Calculated properties

| Formula | Symmetry | System | Functional | Electronic DOS in a window of about ±0.2 eV centered on the Fermi energy [states/eV per atom] |
|---|---|---|---|---|
| Zr4Al2CN | P-3m1 | on the lattice of Ti4Al2CN | PBE | 0.426 |